Calculations on Pr2CuGa7 (space group P4mm) with r2SCAN yield a shear modulus μ of 38 GPa and an E of 99 GPa.
With r²SCAN+rVV10, we obtain for a (3-1-21) slab of K2Ca2C3O9 (space group R3) (remark: perhaps lowered by a distortion) a surface energy γ of 0.79 J/m².